| compound | symmetry | method | result |
|---|---|---|---|
| K2NiTiS4 | C2/c | r²SCAN+rVV10 | average nickel spin moment with its induced spin polarisation included 2 μ_B |
| AlCs3H6 | Fm-3m | r²SCAN+SOC | r2SCAN gap with SOC 2.88 eV |